Simulation summary

| formula | symmetry | case | functional | remark | result |
|---|---|---|---|---|---|
| C<sub>5</sub>H<sub>8</sub>NO<sub>8</sub>PSr<sub>2</sub> | P-1, triclinic | - | r2SCAN+rVV10 | - | distance to the convex hull 146 meV per atom; E<sub>coh</sub> per atom 5.02 eV atom⁻¹; ρ 2.61 g/cm³ |
| α-neodymium metaborate | - | Si-for-B substitution, site 8f at 0.23 0.43 0.08, in the growth that favours it most | r2SCAN with HSE06 band edges | - | charge-state +1 formation energy (E<sub>F</sub> at the VB maximum) -2.97 eV; charge-state 0 formation energy (E<sub>F</sub> at the VB maximum) 2.47 eV; charge-state -1 formation energy (E<sub>F</sub> at the VB maximum) 6.43 eV |
| Al2 Ge1 Se1 | I-42d, tetragonal | Si-for-Al substitution, in the growth that favours it most | r2SCAN with HSE06 band edges | further charges may be stable | formation energy ΔE<sub>f</sub> with the Fermi level at the center of the bandgap 1.31 eV |
| delafossite CuGaO2 | R-3m | interstitial O, in the growth that favours it most | r2SCAN with HSE06 band edges | - | charge-state +1 formation energy (E<sub>F</sub> at the VB maximum) 0.85 eV; charge-state 0 formation energy (E<sub>F</sub> at the VB maximum) 1.63 eV; charge-state -1 formation energy (E<sub>F</sub> at the VB maximum) 3.51 eV; charge-state -2 formation energy (E<sub>F</sub> at the VB maximum) 5.99 eV |
| Ru2 S3 Se1(100) | P2<sub>1</sub>, monoclinic | terminated by 2 S over Ru, from the bulk band edges | r²SCAN | - | CBM depth below vacuum 4.7 eV |
| PZT 75/25(100) | I4mm, tetragonal | terminated by Pb<sub>4</sub>O<sub>4</sub> over Zr<sub>3</sub>TiO<sub>8</sub>, from the bulk band edges | HSE | - | ionisation energy 5.6 eV |
| Ag1 Pd3 Pt2(001) | P4/mmm, tetragonal | terminated by Ag over Pd | r²SCAN | - | E<sub>vac</sub> − E<sub>F</sub> 4.3 eV |
| orthorhombic calcium stannate | - | Sn vacancy | r2SCAN with HSE06 band edges | - | number of unpaired spins in charge state -3 1; number of unpaired spins in charge state -4 0.00 |
| S4 Sc3 | C2/m, monoclinic | - | r²SCAN | - | atomic volume 20 Å³ per atom |
| Br12 C1 Sc7 | R3, rhombohedral | neutral C vacancy, C-rich | r2SCAN+rVV10 | - | defect formation enthalpy ΔH<sub>f</sub> 3.3 eV |
| Sc2O2S | P63/mmc | (0001) surface, ending in O over Sc, from the bulk band edges | HSE | - | CBM depth below vacuum 2.7 eV |
| V5Si3 | P63/mcm | (0001) surface, ending in V3Si3 over 2 V and, on the other side, ending in 2 V over V3Si3 | r²SCAN | - | mean E<sub>surf</sub> 2.24 J/m^2; mean direction-averaged surface stress (tensile positive) 2.2 N/m |
| Au2Sb3Xe2F19 | P-1 | (010) surface, ending in half a plane of F over Xe, from the bulk band edges | HSE | - | ionisation energy 8.4 eV |
| Ho1 Pt2 Si1(101) | Pnma, orthorhombic | terminated by Ho over Ho and Pt<sub>2</sub>Si | r²SCAN | - | outward displacement of the outermost Ho atoms relative to the slab centre -0.15 angstrom |
| Ag1 As1 O5 Sn1 | C2/c, monoclinic | N-for-O substitution, site 8f at 0.1 0.21 0.62 | r2SCAN with HSE06 band edges | - | (0/+) level relative to the valence band maximum 0.59 eV; (0/+) level's depth below the conduction band minimum 1.70 eV; (−/0) level relative to the valence band maximum 1.54 eV; (−/0) level's depth below the conduction band minimum 0.76 eV |
| Mg4 S1 Se2 Te1 | P-4m2, tetragonal | Te vacancy | HSE | further charges may be stable | (0/2+) level relative to the valence band maximum 1.28 eV; (0/2+) level's depth below the conduction band minimum 1.58 eV; (−/0) level relative to the valence band maximum 2.51 eV; (−/0) level's depth below the conduction band minimum 0.35 eV |